{"compound": "TaV5Pt2", "space_group": "#115", "method": "r2SCAN meta-GGA", "log moment slope with log volume": 4.03, "hydrostatic bulk modulus [GPa]": 209}